1. Zr6In2N [Fm-3m]: HSE06 lowest Γ-point phonon frequency excluding acoustic modes (imaginary reported as negative) 44.11 cm⁻¹
2. A15 V3Ge [Pm-3n], -0.5% uniaxial strain along [001]: PET-OMAD-S (machine-learned potential) lowest Γ-point phonon frequency excluding acoustic modes (imaginary reported as negative) 136.5 cm⁻¹